## Fe2MnSiGe (Pmma, #51)
HSE06 hybrid DFT results
mean density of states in a window of roughly ±0.4 eV centred on E_F: 0.364 states/eV per atom
DOS spin polarization near E_F: -32.43 %
maximum site-projected spin moment: 3.776 Bohr magnetons